Simulation summary

According to DFT (PBE), indium gallium aluminum oxide (In2GaAlO6) (space group P-6m2) (uniaxial ε_[0001] = +1.6%, ε_⊥ = 0) has a theoretical smallest direct gap of 1.783 eV. At the GW (G0W0 from PBE) level, aluminum sulfide (Al2S3) (space group Cc) (in the unit cell of Ga2S3) shows a theoretical smallest direct gap of 4.417 eV. In the lab, unstrained Al2S3 (P61) shows a band gap of 4.1 eV.